Simulation summary

r2SCAN predicts that the lanthanum manganese gallium oxide La2MnGaO6 [I4/mmm] has a volumetric mass density of 7.00 g cm⁻³, a cohesive energy (E_coh) of 6.01 eV/atom and a D(E_F) of 0.01 per eV per atom.
a study of an altermagnet's splitting in HSE06 (with r2SCAN+U+rVV10's k-mesh correction) predicts that Mn2CrI6 [P21/c] has a HSE06-calculated average altermagnetic (AM) splitting of opposite-spin bands of 0.042 eV.
HSE06 gives the bismuth scandium gallium oxide Bi2ScGaO6 [R3] a calculated lowest direct bandgap of 4.27 eV.
r2SCAN gives Co3MnFeSe4 [P-42m] a largest site-resolved magnetic moment of 3.98 Bohr magnetons, a μ_0M of 0.40 T, an unsigned degree of spin polarisation at E_F of 100 % and an energy advantage of parallel spin alignment over the best alternative arrangement of -95 meV per magnetic atom.
r2SCAN predicts that SrAs2O6 [P63/mcm] has a compression modulus of 125 GPa.
r2SCAN+U gives the nickel iron fluoride NiFeF6 [C2/m] a largest site-resolved magnetic moment of 4.04 Bohr magnetons and a μ_0M of 0.23 T.
r2SCAN gives Ba3FeO5 [I422] a ΔH_f of -2.52 eV/atom.
r2SCAN+U predicts that CsFe3O4 [P-42c] has a volume per atom of 21.0 Å3/atom.
PBE gives SmSI [R-3m] a ΔH_f of -1.82 eV/atom.
r2SCAN predicts that the copper gold vanadium sulfide Cu2AuVS4 [P-42m] has a ΔH_f of -0.59 eV/atom.
PBE gives NaBe4As3 [Cmcm] a ΔH_f of -0.22 eV/atom.
r2SCAN+U gives CrGeO4 [Pmn21] a ΔH_f of -1.98 eV/atom.